Simulation summary

[DFT-HSE06] Cs4Ag2VPS8 [No. 22]: formation energy per atom = -0.98 eV per atom
[r²SCAN+rVV10] GeSiN2S [No. 29]: formation energy per atom = -0.66 eV per atom
[r²SCAN+rVV10] Sn2Mo3O8 [No. 160], spin polarization neglected: computed band gap Eg = 1.31 eV
[DFT-HSE06] Ca5Bi6NiO12Cl6 [No. 38]: computed band gap Eg = 3.75 eV